Computed values

With r2SCAN, we obtain for the (110) HgCdS₂ surface (Pmn2₁, orthorhombic) (14.6-Å-thick slab) a VBM depth below vacuum of 5.96 eV.
With PBE, we obtain for the (112̄0) NaGeN surface (P6₃mc, hexagonal) (4.7-Å-thick slab) a VBM depth below vacuum of 3.27 eV.